With MACE-MPA-0 (machine-learned potential), we obtain for CuAlSnTe₄ (I4̄) an elastic constant C44 of 19.69 GPa, a Voigt-Reuss-Hill Poisson ratio ν_VRH of 0.277, a longitudinal acoustic velocity (polycrystalline average) of 3.007 km/s, a S-wave velocity of the polycrystalline material of 1.670 km/s and a ΘD (elastic) of 174.1 K.